Simulation summary

compound & symmetry & method & result \\
\hline
Ba3 N6 Pa2 Pu1 & C2/m & r²SCAN & nearest neighbours (Pa–N) 2.26 Å; nearest neighbours (Pu–N) 2.46 Å; nearest neighbours (Ba–N) 2.89 Å \\
monoclinic CuN$_{4}$H$_{12}$I$_{4}$ & C2/m & r2SCAN+U+rVV10 & electrons per atom (filled shells, I 5p) 5.3; band centre from the valence band top (filled shells, I 5p) -1.36 eV \\
trigonal SrAlOsO$_{6}$ & P312 & r²SCAN & hole mass (in the ab plane) 3.0 m_e; hole mass (along c) 4.7 m_e \\
orthorhombic LaBi$_{2}$RuO$_{8}$ & Cmmm & r²SCAN & plasma frequency 2.42 eV; rms Fermi velocity 3.54 ×10⁵ m/s; resistivity times mean free path 32.5 ×10⁻¹⁶ Ω m²; lowest plasma frequency 1.89 eV; highest plasma frequency 3.21 eV; resistivity times mean free path along best axis 21.3 ×10⁻¹⁶ Ω m² \\